DFT results

compound, symmetry, system, method, result
tetragonal Li₂CdGeTe₄, "I4̄2m, no. 121", -, r2SCAN, V/N 31 Å³/atom
monoclinic Sc₃GaTi₂O₁₀, "P2₁, no. 4", -, r2SCAN+U, calculated lowest direct bandgap 3.60 eV
orthorhombic CaBi₂Ta₂O₉ (calcium bismuth tantalate), "Cmc2₁, no. 36", -, "MPB, on r2SCAN with the gap of HSE06", "minimum waveguide pitch (two guides, λ = 450 nm) 616 nm"
rhombohedral Zn₂TeSe, "R3m, no. 160", -, G0W0 from r2SCAN (with r2SCAN's spin-orbit coupling added), "calculated direct bandgap Eg,dir (G0W0 with SOC) 1.63 eV; calculated G₀W₀+SOC gap difference Eg(direct) − Eg(fundamental) 0.00 eV"
Ce3BiO4, P4/mmm, -, r2SCAN, V/N 19 Å³/atom
orthorhombic Cd₃TeS₂, "Fdd2, no. 43", -, "AMSET without the carriers' screening of phonons (r2SCAN's bands fitted to HSE06's, with spin-orbit coupling)", "μn at 600 K from AMSET 119 cm² V⁻¹ s⁻¹; AMSET power factor at 600 K and optimal electron doping 3.8 μW/(cm K²); AMSET thermopower at n = 10¹⁹ cm⁻³ and T = 600 K -159 uV/K; peak n-type ZT at 600 K with an assumed lattice thermal conductivity 0.19; second-best-axis μn at 600 K computed with AMSET 117 cm² V⁻¹ s⁻¹; 1/τ_POP (electrons, pure crystal, 600 K) 89.7 per ps"
Sr2Pt8P, Amm2, (151) surface, r2SCAN, surface formation energy 1.4 J/m2
trigonal Nb₄W₂Mo₃, "P3̄m1, no. 164", (202̄1) face, r2SCAN, surface formation energy 3.3 J/m2
tetragonal ScAgAl₂, "P4/mmm, no. 123", -, r2SCAN, "electrical resistivity due to phonon scattering at room temperature in the direction of highest conductivity, calculated with r²SCAN 9.65 μΩ·cm; ρ_max/ρ_min over crystal directions in r2SCAN 1.01; r2SCAN electron-phonon resistivity at 77 K in the Ziman approximation 1.32 μΩ·cm; temperature coefficient of the phonon-limited resistivity at room temperature in r2SCAN 0.375 % per K; r2SCAN Drude scattering time τ at room temperature 15.0 fs; ħω_p (r²SCAN) 5.80 eV"
monoclinic ZrSi₂O₆, "C2/c, no. 15", temperature: 300, r2SCAN, "lattice thermal conductivity along the c axis at room temperature (BTE, r2SCAN) 2.72 W m⁻¹ K⁻¹"
stannite Cu₂HgSnTe₄, -, (001) face, r2SCAN+rVV10, IP 4.8 eV
orthorhombic MnOs, "Pmma, no. 51", (100) face, r2SCAN, surface formation energy 2.5 J/m2